Simulation summary

crystal  space group  case  method  remark  perpendicular strain ε⊥ along the (0001) normal [%]
AuGeSc  P6_3mc  +1% isotropic strain within the (0001) plane  PBEsol  -  -0.731
wurtzite indium mononitride  -  -1.5% isotropic strain within the (0001) plane  PBEsol  -  1.176
rhombohedral tetraaluminium tricarbide  R-3m  -1% isotropic strain within the (0001) plane  PBEsol  -  0.299
α-titanium  P6_3/mmc  -0.8% isotropic strain within the (0001) plane  PBEsol  -  0.683
GaGeHSr  P3m1  +3% isotropic strain within the (0001) plane  PBEsol  -  -1.913
AsBGaN  P-6m2  +0.5% isotropic strain within the (0001) plane  PBE+D3(BJ)  doubtful  0.002
GaInN3Sc  P3m1  +2.25% isotropic strain within the (0001) plane  PBEsol  doubtful  -1.129
ordered ZnS0.5Te0.5  P3m1  +2% isotropic strain within the (0001) plane  PBEsol  -  -1.135
SiSn  P-6m2  -1.6% biaxial strain in the (0001) plane  r²SCAN  -  0.524
ordered Si0.5Ge0.5  P-6m2  +2.4% isotropic strain within the (0001) plane  r²SCAN  -  -0.542
magnesium germanium nitride (MgGeN2)  P3m1  +1.5% isotropic strain within the (0001) plane  PBEsol  -  -0.723
MAX-phase CGeTi2  -  +2% isotropic strain within the (0001) plane  PBEsol  -  -1.258
delafossite silver indium oxide  R-3m  +3.6% isotropic strain within the (0001) plane  PBEsol  -  -2.048
wurtzite MgSe  P63mc  -1% biaxial strain in the (0001) plane  PBEsol  -  1.026
ZrSiC2  P3m1  -1.5% biaxial strain in the (0001) plane  r²SCAN  -  1.428
2H-zinc monosulfide  -  +0.75% isotropic strain within the (0001) plane  PBEsol  -  -0.462